Simulation summary

Task: estimate the DFT (PBEsol) result for a (111)-oriented SrTiO₃/BaTiO₃ perovskite superlattice (repeating sequence of 1 then 1 cation planes, unstressed cell) (remark: not checked against measurements).
Answer: formation energy relative to 0.5 perovskite SrTiO₃ + 0.5 perovskite BaTiO₃ 37.6 meV per formula unit